Simulation summary

According to DFT-r2SCAN, P at the Σ9 (114)[1-10] symmetric tilt grain boundary in fcc Rh (substituting for Rh, 0.82 solute atoms per nm²) has a minimum P-Rh internuclear distance of 2.30 Å, a q_Bader(P solute) of 0.13 e and a dilation normal to the GB plane relative to the clean GB of 0.03 Å.